DFT results

vdW-DF3-opt2 predicts that Ba2TeH2 in I4/mmm has a calculated smallest direct gap of 1.644 eV.

LDA gives the (11-20) surface plane of Sr2AsI in R-3m (18.2 Å thick film) a calculated smallest direct gap of 1.010 eV.

HSEsol gives BeHg4Te5 in Cm a calculated smallest direct gap of 0.439 eV.

HISS+SOC gives the (010) surface plane of SrLaAuSTe2 in Cmcm (14.4 Å thick film) a calculated smallest direct gap of 1.420 eV.